Simulation summary

wurtzite GaN [P63mc], Ge on Ga's site next to Li on Ga's site, charge +1, spin 1, about C1 symmetry, nucleus: Ga with 4 N at 1.92 to 1.95 Å, 3.88 Å from the atom with the most spin
functional: HSE
remark: the isotropic part lacks core polarization
⁶⁹Ga principal hyperfine coupling constant (smallest in magnitude): -51.1 MHz
⁶⁹Ga A-tensor eigenvalue of intermediate magnitude: -52.9 MHz
⁶⁹Ga principal hyperfine coupling constant (largest in magnitude): -53.4 MHz

zinc-blende GaAs [F-43m], Si on As's site next to a vacancy of As, charge +1, spin 1/2, about Cs symmetry, nucleus: Ga with 3 As at 2.40 Å, 4.34 Å from the atom with the most spin, mean of 2 alike
functional: HSE
remark: this charge is never the stable one; the isotropic part lacks core polarization
⁶⁹Ga principal hyperfine coupling constant (smallest in magnitude): 6.22 MHz
⁶⁹Ga A-tensor eigenvalue of intermediate magnitude: 6.37 MHz
⁶⁹Ga principal hyperfine coupling constant (largest in magnitude): 42.6 MHz

beta-gallium oxide, S–In defect pair (S_O–In_Ga), charge +1, spin 1/2, on the O site with 3 Ga at a mean 1.91 Å and the Ga site with 6 O at a mean 2.00 Å, about C1 symmetry, nucleus: Ga with 4 O at 1.81 to 1.89 Å, 2.88 Å from the atom with the most spin
functional: HSE
remark: this charge is never the stable one; the isotropic part lacks core polarization
⁶⁹Ga principal hyperfine coupling constant (smallest in magnitude): -39.7 MHz
⁶⁹Ga A-tensor eigenvalue of intermediate magnitude: -40.2 MHz
⁶⁹Ga principal hyperfine coupling constant (largest in magnitude): -43.4 MHz

3C-gallium phosphide, vacancy–Si defect pair (V_Ga–Si_Ga), charge +1, spin 3/2, about Cs symmetry, nucleus: Ga with 4 P at 2.34 to 2.39 Å, 5.98 Å from the atom with the most spin, mean of 2 alike
functional: HSE
remark: the ground state is unsure; the isotropic part lacks core polarization
⁶⁹Ga principal hyperfine coupling constant (smallest in magnitude): -16.6 MHz
⁶⁹Ga A-tensor eigenvalue of intermediate magnitude: -19.6 MHz
⁶⁹Ga principal hyperfine coupling constant (largest in magnitude): -20.5 MHz